Computed values

Calculations on triclinic PbBa$_{2}$O$_{3}$ (P$\bar{1}$) with hybrid DFT (HSE06) yield a calculated band gap of 3.64 eV. With hybrid DFT (HSE06), we obtain for monoclinic ThK$_{4}$Se$_{4}$ (C2/m) a calculated band gap of 2.71 eV. With hybrid DFT (HSE06), we obtain for orthorhombic Ba$_{5}$B$_{3}$O$_{9}$Br (C222$_{1}$) a calculated band gap of 5.42 eV. With hybrid DFT (HSE06), we obtain for monoclinic ZrO$_{2}$ (C2/m) a calculated band gap of 6.03 eV. When ZrO2 (phase not stated) is measured, the band gap is 5.8 eV (indirect).